Calculated properties

## low-density amorphous structure of InGaZnO₄ at 4.75 grams per cubic centimetre, In atom (with a share of the trapped electrons; neighbours O at 2.17, 2.30 and 2.51 Å; nearest metal Zn at 3.14 Å; 3.22 Å from the defect) at an O vacancy holding one H (charge -1; as H on metal; the missing O was bonded to 2 In, 1 Ga and 1 Zn; nearest metals Zn at 2.1 Å, Ga at 2.2 Å, In at 2.6 Å, Ga at 3.2 Å and In at 3.2 Å)
LAK ΔSCF on r²SCAN geometries results
remark: not checked against measurements; a learned potential made the glass; it may ionize in a larger cell; metals trap two of the electrons, and in HSE06 such forms are almost never as stable as charge +1; includes a lasting rearrangement of the glass; without the cell's charged background, about 0.2 eV higher per unit of positive charge
core-level In 3d binding-energy shift (relative to its element's mean in the defect-free film): -0.98 eV